{"compound": "clean Si(111)-2×2 with adatoms", "system": "band of the rock of PH2 bonded to Si (one mode per cell) at the reacting site after the step PH3(g) → PH2* + H* (at an adatom and the nearest rest atom (bare Si and bare Si)), 1.5 nm² surface cell", "method": "GGA-PBEsol", "remark": "the product may have lower forms", "ν̃_harm [cm-1]": 656}
{"compound": "IGZO", "space_group": "P2/m", "system": "Ga–O defect pair (Ga_Zn–O_i), Ga and Zn ordered in rows, charge -1, C1 symmetry, local vibrational mode: the only one found about its light atoms", "method": "HSE06 at r2SCAN's lattice", "remark": "its lab check passed, but had no case like this; further local modes may be missing", "ν_harm [cm-1]": 923}
{"compound": "amorphous Al2O3 with a surface fluorine concentration of 7.2 at./nm²", "system": "band of the antisymmetric Al-F stretch of F bonded to two Al (mixed with the motion of the slab's own bonds; one mode per cell), 1.1 nm² surface cell", "method": "rev-vdW-DF2", "remark": "such values missed their lab check in r2SCAN+rVV10; one small patch, and a learned potential made the glass; less sure, as it couples to atoms that were held", "ν̃_harm [cm-1]": 556}
{"compound": "β-Si3N4(0001) with NH2 and NH coverages of 6.0 and 6.0 nm⁻²", "system": "band of the symmetric Si-Cl stretch of Cl bonded to Si (mixed with the skeletal bend at Si bonded to C, two Cl and N; one mode per cell) at the reacting site after the step N-H* + Si(nPr)Cl3 → N-Si(nPr)Cl2* + HCl, 1.5 nm² surface cell", "method": "GGA-PBEsol", "remark": "such values missed their lab check in r2SCAN+rVV10; the product may have lower forms; less sure, as it couples to atoms that were held", "ν̃_harm [cm-1]": 469}
{"compound": "alpha-quartz silica", "system": "vacancy–H defect pair (V_Si–H_i), charge -1, C1 symmetry, local vibrational mode: the 3rd highest of 3, mainly a stretch of O-O, in a phonon gap", "method": "r²SCAN", "remark": "its lab check passed, but had no case like this; may depend on the cell's size and k-points", "ν_harm [cm-1]": 965, "harmonic LVM frequency with the defect's ¹⁶O replaced by ¹⁸O [cm-1]": 944, "harmonic wavenumber ν̃ with oxygen-18 substituted for one oxygen-16 atom at a distance of 1.49 Å from the defect's oxygen [cm-1]": 942}
{"compound": "gaseous AsFCl2⁻", "system": "doublet, anion of: dichlorofluoroarsine", "method": "ωB97X-D3(BJ)", "harmonic frequency 1 of 6 (lowest to highest) [cm-1]": 46, "harmonic frequency 2 of 6 (lowest to highest) [cm-1]": 109, "harmonic frequency 3 of 6 (lowest to highest) [cm-1]": 199, "harmonic frequency 4 of 6 (lowest to highest) [cm-1]": 246, "harmonic frequency 5 of 6 (lowest to highest) [cm-1]": 253, "harmonic frequency 6 of 6 (lowest to highest) [cm-1]": 657}
{"compound": "gallium nitride", "system": "Ca–P defect pair (CaGa–PN), charge +1, C1 symmetry, local vibrational mode: the highest of 3, in a phonon gap", "method": "PBEsol at r2SCAN's lattice", "remark": "its lab check passed, but had no case like this", "ν_harm [cm-1]": 481}
{"compound": "cubic scandium oxide", "space_group": "Ia-3", "system": "Mg–N defect pair (MgSc–NO), charge +2, C1 symmetry, local vibrational mode: the only one, mainly a stretch of O-N", "method": "HSE06 at r2SCAN's lattice", "remark": "its lab check passed, but had no case like this", "ν_harm [cm-1]": 1511}
{"compound": "gaseous NiF2", "system": "name: nickel difluoride", "method": "ωB97X-D3(BJ)", "harmonic frequency 1 of 4 (lowest to highest) [cm-1]": 126, "harmonic frequency 2 of 4 (lowest to highest) [cm-1]": 130, "harmonic frequency 3 of 4 (lowest to highest) [cm-1]": 607, "harmonic frequency 4 of 4 (lowest to highest) [cm-1]": 798}
{"compound": "Si0.5Ge0.5(100)-(2×1), with one H on each dimer atom", "system": "band of the bend of SiH bonded to three Ge (one mode per cell), 1.2 nm² cell", "method": "GGA-PBEsol", "remark": "one random arrangement of the alloy", "ν̃_harm [cm-1]": 571}
{"compound": "gaseous MoH3⁻", "system": "quintet, anion of: molybdenum trihydride", "method": "ωB97X-D3(BJ)", "harmonic frequency 1 of 6 (lowest to highest) [cm-1]": 234, "harmonic frequency 2 of 6 (lowest to highest) [cm-1]": 355, "harmonic frequency 3 of 6 (lowest to highest) [cm-1]": 578, "harmonic frequency 4 of 6 (lowest to highest) [cm-1]": 1284, "harmonic frequency 5 of 6 (lowest to highest) [cm-1]": 1528, "harmonic frequency 6 of 6 (lowest to highest) [cm-1]": 1628}
{"compound": "monoclinic hafnium oxide", "space_group": "P21/c", "system": "Ba–Si defect pair (BaHf–SiHf), charge -2, C1 symmetry, local vibrational mode: the 2nd highest of 2, mainly a stretch of O-Si", "method": "r²SCAN", "remark": "its lab check passed, but had no case like this", "ν_harm [cm-1]": 880, "harmonic frequency with the defect's ²⁸Si replaced by ³⁰Si [cm-1]": 871, "harmonic frequency ω with an O atom 1.64 Å away from the defect's Si labeled as ¹⁸O instead of ¹⁶O [cm-1]": 853}
{"compound": "monoclinic zirconia", "space_group": "P21/c", "system": "Mg–H defect pair (Mg_Zr–H_i), charge -1, C1 symmetry, local vibrational mode: the 2nd highest of 2, a bend or wag of H across its bond to O", "method": "RPBE at r2SCAN's lattice", "ν_harm [cm-1]": 1133}
{"compound": "gaseous GeOF⁻", "system": "singlet, anion of: fluorooxogermanium", "method": "ωB97X-D3(BJ)", "harmonic frequency 1 of 3 (lowest to highest) [cm-1]": 267, "harmonic frequency 2 of 3 (lowest to highest) [cm-1]": 490, "harmonic frequency 3 of 3 (lowest to highest) [cm-1]": 920}
{"compound": "gallium arsenide", "system": "As–O defect pair (AsGa–OAs), charge -1, Cs symmetry, local vibrational mode: the 2nd highest of 2", "method": "RPBE at r2SCAN's lattice", "remark": "may depend on the cell's size and k-points", "ν_harm [cm-1]": 336}
{"compound": "wurtzite ZnO", "space_group": "P63mc", "system": "Si on Zn's site, charge +2, C3v symmetry, local vibrational mode: the 3rd highest of 3, mostly of atoms other than the defect's Si", "method": "PBEsol at r2SCAN's lattice", "remark": "its lab check passed, but had no case like this", "ν_harm [cm-1]": 738}
{"compound": "gaseous Ni(CO)⁻", "system": "doublet, anion of: carbonylnickel", "method": "ωB97X-D3(BJ)", "harmonic frequency 1 of 4 (lowest to highest) [cm-1]": 299, "harmonic frequency 2 of 4 (lowest to highest) [cm-1]": 302, "harmonic frequency 3 of 4 (lowest to highest) [cm-1]": 597, "harmonic frequency 4 of 4 (lowest to highest) [cm-1]": 1984}
{"compound": "bare Ru(0001) surface", "system": "band of the symmetric C-H stretch of CH3 bonded to three Ru (one mode per cell) at the reacting site before the step Me* + H* → CH4 (earlier: CH4 dissociates at a bond to H), 1.0 nm² surface cell", "method": "rev-vdW-DF2", "remark": "such values missed their lab check in r2SCAN+rVV10", "ν̃_harm [cm-1]": 2658}
{"compound": "hydroxylated MgO(111), with 13.1 bridging OH per nm²", "system": "band of the rock of CH3 bonded to Si (the 2nd highest in wavenumber of 3 such; 2 modes per cell) at the reacting site after the step O-H* + SiMe3(NMe2) → O-SiMe3* + HNMe2, 0.9 nm² surface cell", "method": "GGA-PBEsol", "remark": "such values missed their lab check in r2SCAN+rVV10; the product may have lower forms", "intensity-weighted mean harmonic frequency [cm-1]": 731}
{"compound": "gaseous SiFCl⁺", "system": "doublet, cation of: chlorofluorosilylene", "method": "ωB97X-D3(BJ)", "harmonic frequency 1 of 3 (lowest to highest) [cm-1]": 240, "harmonic frequency 2 of 3 (lowest to highest) [cm-1]": 635, "harmonic frequency 3 of 3 (lowest to highest) [cm-1]": 1032}
{"compound": "Ge(100)-2×1 saturated with one OH and one H per dimer (OH groups aligned on one side of the row)", "system": "band of the bend of OH bonded to Ge (3 modes per cell) at the reacting site before the step O-H* + MoO2Cl2 → O-MoO2Cl* + HCl, 1.3 nm² surface cell", "method": "rev-vdW-DF2", "intensity-weighted mean harmonic frequency [cm-1]": 917}
{"compound": "gaseous SbO2⁻", "system": "singlet, anion of: antimony dioxide", "method": "ωB97X-D3(BJ)", "harmonic frequency 1 of 3 (lowest to highest) [cm-1]": 278, "harmonic frequency 2 of 3 (lowest to highest) [cm-1]": 818, "harmonic frequency 3 of 3 (lowest to highest) [cm-1]": 829}
{"compound": "β-Ga2O3", "space_group": "C2/m", "system": "Ge on Ga's site next to interstitial H, charge 0, at a 4-fold site of Ga, C1 symmetry, local vibrational mode: the highest of 3, mainly a stretch of Ge-H", "method": "PBEsol at r2SCAN's lattice", "ν_harm [cm-1]": 1891}
{"compound": "gaseous AsF2Cl⁻", "system": "doublet, anion of: chlorodifluoroarsine", "method": "ωB97X-D3(BJ)", "harmonic frequency 1 of 6 (lowest to highest) [cm-1]": 70, "harmonic frequency 2 of 6 (lowest to highest) [cm-1]": 133, "harmonic frequency 3 of 6 (lowest to highest) [cm-1]": 196, "harmonic frequency 4 of 6 (lowest to highest) [cm-1]": 292, "harmonic frequency 5 of 6 (lowest to highest) [cm-1]": 487, "harmonic frequency 6 of 6 (lowest to highest) [cm-1]": 652}